Simulation summary

[LAK on r²SCAN geometries] amorphous oxide of In and Ga in the atomic ratio 2:1, In atom (bonded to 5 O and 1 H; to 5 O without the defect; 1.88 Å from the defect) at interstitial H (charge -1; as H on metal; nearest metals Ga at 1.8 Å, In at 1.9 Å, Ga at 2.5 Å, Ga at 2.9 Å and Ga at 3.1 Å) (remark: such values missed their lab check, which had only other elements; a learned potential made the glass; usually not the lowest form at this charge): ¹¹⁵In quadrupolar coupling constant C_Q = 287 MHz
[HSE06 on r²SCAN geometries] amorphous oxide of In and Zn in the atomic ratio 5:1, In atom (bonded to 5 O; 3.31 Å from the defect) at an O vacancy holding two H (charge +2; as one H on metal and a hydroxyl; the missing O was bonded to 2 In and 1 Zn; nearest metals Zn at 1.8 Å, In at 2.2 Å, In at 2.5 Å, In at 3.4 Å and In at 3.4 Å) (remark: such values missed their lab check, which had only other elements; a learned potential made the glass; the sign means little, as η is near 1): ¹¹⁵In quadrupolar coupling constant C_Q = 191 MHz